Calculated properties

## reaction Rh(EtCp)(cod)* + O* → Rh(EtCp)* + cyclo[CH(O)CH2CH2CHCHCH2CH2CH]* on Rh(100), cod: 1,5-cyclooctadiene
RPBE//rev-vdW-DF2 results
remark: an adsorbed state has a lower form, perhaps behind a barrier; only an estimate, as no saddle converged
activation barrier from reactants adsorbed at infinite separation: 4.32 eV

## H2O* + O* -> 2 OH* on Mo(110), O precoverage 8.0 per nm², lateral cell area: 1.12 nm²
rev-vdW-DF2 results
remark: this method missed its lab check on clean surfaces' barriers; the layer rearranges into a higher form than its reference, and a lower one may exist
activation barrier from reactants adsorbed at infinite separation: 0.49 eV
Ea,rev (from separately adsorbed products): 0.73 eV
ΔETS relative to the clean surface (gas-phase reference for both): 0.63 eV